First-principles data

When Hf2ZrS6 (hafnium zirconium sulfide) (C2/m) is calculated with vdW-DF-C09, the atomic volume is 21 Å3/atom.

We ran TPSS on a Cu-for-Co substitution in NiCoO2 (nickel cobalt oxide) (R-3m) (sublattice concentration 1/7) and found that its density of states within about 0.4 eV of the Fermi energy is 0.569 states/eV per atom, its spin polarization near the Fermi level is -12.57 %, its net spin magnetization integrated over the cell is 2.071 μB and its maximum spin magnetic moment on a single atom is 0.688 μB.

When the (311) surface of CoCu2 (Fm-3m) (4.9 Å film) is calculated with DFT-r2SCAN, the density of states within about 0.2 eV of the Fermi energy is 0.464 states/eV per atom, the spin polarization near the Fermi level is -41.75 % and the maximum spin magnetic moment on a single atom is 2.016 μB.

We ran revTPSS on GeMg2O4Zn (P2/m) and found that its me* is 0.58 m0.

We ran DFT-PBEsol on the (010) facet of NbWSi4 (niobium tungsten silicide) (P2_1/m) (film 6.9 angstroms in thickness) and found that its work function φ is 4.2 eV.

When a neutral Mg-on-Sn antisite in Mg2SnSiN4 (I-4) (32-atom cell) is calculated with DFT-PBE (remark: doubtful: a missing or small moment may come from starting with too little spin, or none), the net spin magnetization integrated over the cell is 0.000 μB and the maximum spin magnetic moment on a single atom is 0.000 μB.

When a (110) slab of sodium telluride (thickness ~8 Å, Ag replacing the outermost Na atoms) is calculated with HSE06@PBE, the theoretical E_gap is 1.0 eV.

We ran DFT-PBE on a neutral H interstitial in WVS4 (P-6m2) (24-atom cell) and found that its density of states within about 0.4 eV of the Fermi energy is 0.274 states/eV per atom, its spin polarization near the Fermi level is -5.28 %, its net spin magnetization integrated over the cell is 0.883 μB and its maximum spin magnetic moment on a single atom is 0.268 μB.